Calculated properties

| Compound | Case | Functional | Remark | Transition level above valence band of 4H-SiC (+2/0) [eV] |
|---|---|---|---|---|
| O vacancy with added NH near the interface of nitrided SiO2 on the polar faces of 4H-SiC | 0.9 Å into the amorphous SiO2 from interface 1, the Si face, (0001), of 4H-SiC against nitrided SiO2 | HISS | one site in one model; the passivant doesn't stay bonded at the defect; includes a wider rearrangement of the stack; its rebonding leaves an atom further out short of a bond; the same calculation in HSE06 missed its lab check | 1.20 |